Calculated properties

We ran r2SCAN on HSE06 geometries on the complex formed by a Ge-for-Al substitution and a Li-for-Al substitution (Ge(Al)–Li(Al)) in AlN (aluminum nitride) (charge 0, spin 1/2, about Cs symmetry, nucleus: Al with 4 N at 1.89 to 1.90 Å, 2.82 Å from the atom with the most spin) and found that its ²⁷Al nuclear quadrupole coupling constant (NQCC) is 1.80 MHz and its integrated spin magnetization in the atom's Voronoi volume is -0.003 electrons. When the reaction O-H* + Mg(EtCp)2 → O-Mg(EtCp)* + EtCpH (first ligand exchange) on low-cristobalite SiO₂(101) carrying 4.9 single (Q³) SiOH groups per 100 Å² (1.63 nm² supercell) is calculated with HSE06-D3(BJ)//r2SCAN+rVV10 with a ωB97M-V cluster correction (remark: not checked against measurements), the energy of reaction ΔE_r (reactants and products both separated) is -0.40 eV, the reaction energy from isolated reactants to adsorbed products (before desorption) is -1.54 eV and the energy change on desorption of the product molecule (adsorbed → gas) is 1.13 eV. When a C atom (in C2H6N; bonded to 3 H and N; one of 2 alike) of the adsorbed product of the step Hf(NMe2)4 → Hf(NMe2)3* + NMe2* on bare monoclinic ZrO2(-111) (coverage 0.75 per nm²) is calculated with PBEsol ΔSCF on r2SCAN+rVV10 geometries (remark: not checked against measurements; the product may have lower forms), the core-level shift of C 1s, referenced to C bonded to 3 H and N in isolated Hf(NMe2)4, mean of 8 such atoms is -1.08 eV. We ran HSE06 ΔSCF on r2SCAN+rVV10 geometries on a C atom (bonded to O and Mo; one of 6 alike) of intact adsorbed Mo(CO)6 on hydroxylated m-HfO₂(1̄11) with 2.3 terminal OH, 2.3 bridging OH and 2.3 H₂O per nm² (surface coverage 0.76 nm⁻²) (remark: not checked against measurements; less sure, as electrons probably drifted into a level that the hole pulls down) and found that its C 1s XPS binding-energy shift w.r.t. C bonded to O and Mo in gas-phase hexacarbonylmolybdenum(0) is -0.43 eV. We ran r2SCAN+rVV10 on the band of the C-O stretch of CO bonded to Ni and Ru (2 modes per cell) at the reacting site after the step Ni(CO)4 → Ni(CO)3* + CO* on clean Ru(0001) (cell area 1.0 nm²) (remark: such values missed their lab check in r2SCAN+rVV10; the product may have lower forms) and found that its min. harmonic freq. in the band is 1902 cm-1 and its highest harmonic frequency in the band is 1916 cm-1. We ran rev-vdW-DF2 on the band of the B-H stretch of BH3 bonded to Si (the higher in wavenumber of 2 such; one mode per cell) at the reacting site after the step B2H6(g) → BH3* + BH3(g) (at two neighbouring top atoms (bare Si and bare Si)) on otherwise H-saturated Si(111) surface (cell area 1.2 nm²) (remark: the product may have lower forms) and found that its average length of the stretching bonds is 1.217 angstrom. We ran r2SCAN+rVV10//rev-vdW-DF2 on CH₂C(O)CHCO on Rh(100) (remark: the same calculation in rev-vdW-DF2 missed its lab check) and found that its formation energy E_f with respect to gaseous CH₄, H₂O and H₂ is 3.68 eV. When the complex formed by an Al-for-Ga substitution and a Ca-for-Ga substitution (Al(Ga)–Ca(Ga)) in β-gallium oxide (charge 0, spin 1/2, on the Ga site with 6 O at a mean 2.00 Å and the Ga site with 6 O at a mean 2.00 Å, about C1 symmetry, nucleus: O with 3 Ga at 1.84 to 1.96 Å, 2.89 Å from the atom with the most spin) is calculated with PBEsol on HSE06 geometries, the ¹⁷O isotropic hyperfine coupling constant is -6.90 MHz, the axial component of the ¹⁷O hyperfine tensor, (A∥ − A_iso)/2 is -11.8 MHz, the oxygen-17 quadrupole coupling constant (QCC) is 3.81 MHz and the integrated spin magnetization in the atom's Voronoi volume is 0.075 electrons. We ran DLPNO-CCSD(T)/CBS//B3LYP-D4 plus ωB97M-V/SMD solvation on the aqueous cleavage of the Si-O bond of Si(CH3)(OH)2-OH (a cluster model of a low-k organosilicate) by OH⁻ (associative pathway, 3 additional explicit waters, etchant concentration 1 mol/L) (remark: this method missed its lab check) and found that its reactant-complex free energy at 25 °C, referenced to the free reactants is 1.3 kJ mol⁻¹, its relative Gibbs energy of TS1 (Si-O formation, 25 °C, separated reactants taken as zero) is 51.1 kJ mol⁻¹, its free energy of the adduct intermediate relative to the isolated reactants at 25 °C is 35.9 kJ mol⁻¹, its free energy of the second transition state (Si–O bond breaking) relative to the isolated reactants at 25 °C is 52.3 kJ mol⁻¹ and its ΔG of the product complex vs. separated reactants (25 °C) is 1.1 kJ mol⁻¹. When gaseous Pt(CO)2(PMe3)⁻ (doublet, anion of: dicarbonyl(trimethylphosphine)platinum) is calculated with ωB97X-D3(BJ), the center–ligand internuclear distance R(Pt–C) is 1.896 angstrom, the distance between Pt and P is 2.251 angstrom, the θ(C–Pt–C) is 136 deg, the narrowest C–Pt–P angle is 111 deg and the largest C–Pt–P bond angle is 113 deg. We ran rev-vdW-DF2 on the step CCCHCC* → CCHCC* + C* on θ-CuAl₂(101) terminated by both Al and Cu (remark: the saddle has no imaginary mode on a rigid slab; the barrier may be too low, as DFT didn't follow the whole path) and found that its stretched C–C distance of the dissociating bond in the transition state is 2.45 angstrom, its net adsorbate charge at the transition state from Bader analysis is -4.39 e and its ZPE correction to the forward barrier is -0.06 eV. When a C atom (in C12H33N4Zr; bonded to 2 H, N and C; one of 4 alike) of reacted Zr(NEtMe)4 (turned into C12H33N4Zr (with H from the slab, on O)) on amorphous Al₂O₃ surface with OH at an areal density of 7.2 nm⁻² (surface coverage 0.45 nm⁻²) is calculated with r2SCAN ΔSCF on r2SCAN+rVV10 geometries (remark: its lab check passed, but had no case like this; one small patch, and a learned potential made the glass; the surface is metastable, as it has a lower form; other products may be lower), the BE(C 1s) relative to E_vac of the surface prior to adsorption (single-line experimental calibration) is 290.81 eV.